First-principles data

According to r²SCAN, K2IrF6 (P-3m1) has a max. phonon frequency of 613 cm^-1, a mean phonon frequency of 232 cm^-1, a Debye temperature from the mean phonon frequency of 444 K, a largest gap in the vibrational density of states (VDOS) of 80 cm^-1, a zero-point energy (ZPE) of 43.1 meV atom⁻¹ and a cv at 298 K of 0.510 J g⁻¹ K⁻¹.